DFT results

rutile germanium(IV) oxide (P4_2/mnm), substitutional cadmium on the germanium site (CdGe) by r2SCAN with HSE06 band edges (remark: a further charge may be stable) → maximum stable charge state 0.00 e, lowest stable charge state q -2 e
niobium trialuminide (I4/mmm), D022 structure, in uniaxial strain normal to (100), lateral lattice held by DFT (r2SCAN) (remark: past the first instability in r2SCAN) → true stress at 18% tensile strain 30.0 GPa, true stress at 21% tensile strain 31.6 GPa, true stress at 24% tensile strain 32.1 GPa, true stress at 27% tensile strain 31.7 GPa, true stress at 30% tensile strain 30.8 GPa